At the LAK + Boltzmann transport with a constant relaxation time level, ZrAs2 (space group Pnma) (r2SCAN-optimized geometry with lattice parameters b < a < c) (remark: the same calculation in r2SCAN missed its lab check on Hall coefficients for a constant mean free path; the mean Hall coefficient's sign depends on the scattering that is assumed; so anisotropic that a polycrystal's value can lie far from the mean) shows an ordinary Hall effect (OHE) coefficient in a weak a-axis magnetic field at 295 K (negative for electrons) of 44.8 ×10⁻¹⁰ m³/C, a 295 K ordinary Hall coeff. (low field, B along b, − for electrons, + for holes) of -27.6 ×10⁻¹⁰ m³/C, an ordinary weak-field Hall coefficient at 295 K with the field along the c axis (negative for electron-like carriers) of 2.27 ×10⁻¹⁰ m³/C and an orientation-averaged normal Hall coefficient at 295 K (low field, negative for n-type conduction) of 6.49 ×10⁻¹⁰ m³/C. According to RPBE//r²SCAN+rVV10, the etch step *NbF3 + *F → NbF4(g) (the Nb is an adatom, and takes F from the terrace) on Nb(110) with 7.3 F per nm² on its terrace (1.23 nm² cell) (remark: not checked against measurements; the open-shell product is less sure; the saddle may be that of another motion) has an overall energy barrier, desorption included (largest energy rise from any state to any later state) of 1.61 eV. According to RPBE//rev-vdW-DF2, SiH3CH3 adsorbed on Si-terminated IrSi(011) (axes b < a < c) precovered with 3.2 (Cp) per nm² (1.57 nm² cell) (remark: the same calculation in rev-vdW-DF2 missed its lab check on clean surfaces) has an adsorption energy ΔE_ads (exothermic negative) of 0.18 eV. According to ωB97M-V//r²SCAN+rVV10, the reaction O-H* + SiH3Me → O-SiH2Me* + H2 (SiH3Me = methylsilane) on amorphous SiO2 with 4.1 OH per nm² (1.45 nm² cell) (remark: not checked against measurements; one patch of a glass that a learned potential made; the slab has a lower form) has a reaction energy from the separated reactants to the adsorbed products of -1.18 eV, a reaction energy including product desorption, relative to the separated reactants of -1.13 eV and a by-product desorption energy of 0.05 eV. At the harmonic transition-state theory on RPBE//rev-vdW-DF2 level, the reaction HCOOH* → HCOO* + H* on Rh(111) precovered with 6.0 CO per nm² (1.01 nm² cell) shows a log10(k_f/s⁻¹) at 200 °C of 6.0, a log10(k_f/s⁻¹) at 300 °C of 7.1, a log10(k_f/s⁻¹) at 400 °C of 7.8 and a common logarithm of the rate constant of the back reaction in s⁻¹ per site, at 300 °C and unit coverages of 6.1. According to r²SCAN-D4//ωB97X-D3(BJ), the gas-phase dissociative electron attachment e⁻ + WF5(OtBu) → WF5 + OtBu⁻ (remark: not checked against measurements) has a thermodynamic threshold (T = 0 K) of 2.58 eV. At the CCSD(T)//ωB97X-D3(BJ) level, the reaction GeBr3I(g) + e⁻ → GeBr2I⁺(g) + Br⁻(g) + e⁻ (remark: not checked against measurements) shows a thermodynamic threshold (T = 0 K) of 7.63 eV. At the PBEsol ΔSCF on r²SCAN geometries level, La on Al's site in α-Al2O3 (space group R-3c) (charge 0, atom: Al with 6 O at 1.89 to 1.94 Å, 3.1 Å from the defect) (remark: such values missed their lab check, which had only other elements) shows a change in aluminum 2p binding energy from its perfect-crystal value of -0.24 eV. According to DD-RSH-CAM, Ti on Hf's site in HfO2 (space group Pca21) (remark: this method missed its lab check) has a minimum stable charge state of -2 e. According to r²SCAN + defect scattering theory, the point defect Mg_{Cu} in CuAl2 (space group I4/mcm) (remark: not checked against measurements) has a Tr(Δρ_0)/(3c) (c → 0) of 2.12 μΩ cm per at.%, a residual resistivity increase per at.% of defects along [100], dilute limit of 2.22 μΩ cm per at.% and a c-axis residual resistivity per atomic percent in the dilute limit of 1.92 μΩ cm per at.%. At the HSE06 level, Ti on Zr's site in monoclinic ZrO2 (space group P21/c) (charge +2, spin 1, about C1 symmetry, nucleus: O with 1 Ti at 1.89 Å and 2 Zr at 2.21 to 2.41 Å, 2.54 Å from the atom with the most spin) (remark: a lower, rearranged state exists) shows a p-orbital spin population in the atom's PAW sphere of 0.251 electrons. According to r2SCAN, layered hexagonal phase of GaN with a gadolinium cation fraction of 16.7%, constrained to stay flat (in-plane lattice fixed to that of wurtzite (0001) at +2% biaxial strain, one Ga40Gd8N48 special quasirandom structure) (remark: the same calculation in HSE06 missed its lab check; 4f levels left out) has a calculated band gap (counting any defect levels) of 1.7 eV.